| formula | space group | case | theory | result | observed |
|---|---|---|---|---|---|
| orthorhombic scandium iron silicide (Sc3Fe2Si3) | Cmcm | - | r2SCAN, with faces that a learned potential relaxed and DFT didn't | 5 nm particle formation energy from slabs optimized with a machine learning potential rather than DFT -0.421 eV atom⁻¹ | - |
| monoclinic TlAsO2 | Cc | - | rev-vdW-DF2 | mass density 6.77 g/cm³; E_compound − E_competing phases -29 meV per atom | - |
| monoclinic Ca6Ge2O | P21/c | iron at an interstitial site | the study of a defect (r2SCAN, against HSE06's band edges) | defect formation energy at mid-gap under the most favorable growth conditions 2.10 eV; interstitial formation energy at mid-gap (elemental reference) 2.10 eV | - |
| tetragonal Sc-Ni-Ga compound Sc2NiGa8 (113) | P4/mmm | NM calculation | DFT (r2SCAN) | specific surface energy 0.96 J/m^2 | - |
| HfTc2Sb | Fm-3m | - | r2SCAN+rVV10 | calculated VBM–CBM gap 0.00 eV | - |
| trigonal Cd3Te2S (11-20) | P3m1 | - | band alignment (HSE06, as a correction to r2SCAN+rVV10) | HSE06 barrier height min(Φe, Φh) from TiO2 (rutile) -2.72 eV; energy barrier for hole transfer from rutile-phase TiO2 calculated with HSE06 -2.72 eV; HSE06 conduction band minimum of the most stable surface referenced to the rutile TiO2 CBM 0.32 eV | - |
| sphalerite (zinc sulfide) | - | - | G0W0@r2SCAN | bandgap calculated with G0W0 3.80 eV | band gap = 3.66 eV (β) |
| rhombohedral CdGa4Sb4Se | R3m | - | r2SCAN+rVV10 | electron effective mass m* 0.05 m₀ | - |